Calculations on AlB2-type beryllium diboride with DFT (LDA) yield a spin-fluctuation repulsion parameter μₛ of 0.05.